Calculated properties

With HSE, we obtain for BaF4Fe [Cmc21] (remark: in its own antiferromagnetic order) a magnetic moment per atom of 0.00 μB/atom.

Calculations on FeMo2O8Rb [P-3m1] with PET-OMat, harmonic, on a structure that the potential relaxed and DFT didn't (remark: without LO-TO splitting) yield a highest Γ-point phonon frequency of 905 cm⁻¹.